Calculated properties

Zn₂GaPN₄ [I4̄] by RS-DDH => theoretical smallest direct gap 4.588 eV
MgHg₂Zn₃Te₆ [Pmm2], P = 2 GPa by DFT-HSE06 => theoretical smallest direct gap 1.474 eV, hole mass (harmonic mean over directions) 0.235 m_e